Computed values

Crystal & Case & Method & Remark & Result \\
\hline
FE Hf0.5Zr0.5O2(111) (Pca2_1) between (111)-oriented platinum plates with no voltage across them & film of 8 cation layers, cation-ordered alloy, lattice-matched fcc Pt, sharp interfaces and one domain, cubic fluorite as the P = 0 reference, at the interface from which the polarization points into the film & r²SCAN+rVV10 & not checked against measurements; an electrode reconstructed & 2D density of O(film)···Pt(electrode) close contacts 6.6 per nm²; minimum O(film)–Pt(electrode) interatomic distance d_min 2.02 Å; average O–Pt contact length (O in the film, Pt in the electrode) 2.10 Å; 2D density of Hf(film)···Pt(electrode) close contacts 13.3 per nm²; minimum Hf(film)–Pt(electrode) interatomic distance d_min 3.04 Å; average Hf–Pt contact length (Hf in the film, Pt in the electrode) 3.45 Å \\
B migration toward the interior of iridium at its stepped (211) surface & 1.4 B atoms/nm², from the lowest-energy site within 2.15 Å below the surface to the lowest-energy site at a depth of 2.15–4.3 Å & BEEF-vdW on rescaled rev-vdW-DF2 geometries & not checked against measurements & overall activation barrier Ea (not ZPE-corrected) 2.35 eV \\
4H-SiC & Pd replacing Si, polytype 4H, site Si_h, q = +2, N_def = 1E20 cm^-3, carrier scattering excluded, direction-averaged & r²SCAN + T-matrix and Boltzmann transport & this method missed its lab check on dopants that give free carriers; the defect's scattering is probably a little low & lattice thermal conductivity at 300 K with defect scattering from force-constant changes only 259 W/mK \\
Ga2O3 with an amorphous structure & Ga atom (bonded to 5 O; 2.51 Å from the defect) at interstitial H (charge +1; as a hydroxyl; nearest metals Ga at 2.3 Å, Ga at 2.4 Å, Ga at 2.4 Å, Ga at 2.5 Å and Ga at 2.9 Å) & HSE06 on r²SCAN geometries & such values missed their lab check; a learned potential made the glass & ⁷¹Ga quadrupolar coupling constant C_Q -13.0 MHz \\